Simulation summary

Sc3HfC2 (space group R-3m) by r²SCAN → crystallographic density Dx 5.46 g cm⁻³, E_hull (compound itself excluded from the hull) 46 meV per atom, atomization energy per atom 6.22 eV per atom, N(EF) 0.29 per eV per atom
ZrNbC2 (space group R-3m) by r²SCAN → crystallographic density Dx 7.16 g cm⁻³, E_hull (compound itself excluded from the hull) -4 meV per atom, atomization energy per atom 7.68 eV per atom, N(EF) 0.31 per eV per atom
La2Zr2O7 pyrochlore by r²SCAN → crystallographic density Dx 6.01 g cm⁻³, E_hull (compound itself excluded from the hull) -56 meV per atom, atomization energy per atom 7.35 eV per atom [lab value: density = 6.0941 g/cm³ (pyrochlore, ceramic, theoretical density from XRD cell, X-ray lattice parameter)]
BaLaYSnOS (space group P4/nmm) by r2SCAN+rVV10 → crystallographic density Dx 5.48 g cm⁻³, atomization energy per atom 5.61 eV per atom, N(EF) 0.115 per eV per atom
Ni14CuZn5N4 (nickel copper zinc nitride) (space group P4/m) by r²SCAN → crystallographic density Dx 8.38 g cm⁻³, E_hull (compound itself excluded from the hull) 9 meV per atom, atomization energy per atom 4.14 eV per atom, N(EF) 0.62 per eV per atom
Hf2Ti4N5 (hafnium titanium nitride) (space group C2/m) by r²SCAN → crystallographic density Dx 8.38 g cm⁻³, E_hull (compound itself excluded from the hull) 27 meV per atom, atomization energy per atom 6.84 eV per atom, N(EF) 0.42 per eV per atom
CaGeSiO5 (space group P212121) by r²SCAN → crystallographic density Dx 4.13 g cm⁻³, atomization energy per atom 5.78 eV per atom
NaBO2 (space group R-3c) by r²SCAN → crystallographic density Dx 2.56 g cm⁻³, E_hull (compound itself excluded from the hull) -30 meV per atom, atomization energy per atom 5.66 eV per atom [lab value: density = 2.46 g/cm³ (298 K)]
TiAgGe2 (space group P-1) by r²SCAN → crystallographic density Dx 7.61 g cm⁻³, E_hull (compound itself excluded from the hull) 145 meV per atom, atomization energy per atom 4.01 eV per atom, N(EF) 0.45 per eV per atom
SbSe2 (space group C2/m) by r2SCAN+rVV10 → crystallographic density Dx 5.64 g cm⁻³, E_hull (compound itself excluded from the hull) -2 meV per atom, atomization energy per atom 2.98 eV per atom
LuHfF7 (lutetium hafnium fluoride) (space group P2_1/c) by r²SCAN → crystallographic density Dx 6.18 g cm⁻³, E_hull (compound itself excluded from the hull) 9 meV per atom, atomization energy per atom 6.08 eV per atom
GeOsSe (space group Pmn2_1) by r²SCAN → crystallographic density Dx 10.81 g cm⁻³, E_hull (compound itself excluded from the hull) 3 meV per atom, atomization energy per atom 5.01 eV per atom
ZrGaSi (zirconium gallium silicide) (space group Cmcm) by r²SCAN → crystallographic density Dx 6.04 g cm⁻³, E_hull (compound itself excluded from the hull) 61 meV per atom, atomization energy per atom 5.00 eV per atom, N(EF) 0.30 per eV per atom
ReB6O12 (space group P-1) by r²SCAN → crystallographic density Dx 3.70 g cm⁻³, E_hull (compound itself excluded from the hull) 111 meV per atom, atomization energy per atom 6.41 eV per atom
Ga7Ti8IrO28 (gallium titanium iridium oxide) (space group P1) by HSE → crystallographic density Dx 4.57 g cm⁻³
ThSiO4 (space group I41/amd) by r²SCAN → crystallographic density Dx 6.65 g cm⁻³, E_hull (compound itself excluded from the hull) -19 meV per atom, atomization energy per atom 7.29 eV per atom [lab value: density = 6.668 g/cm³ (thorite, X-ray)]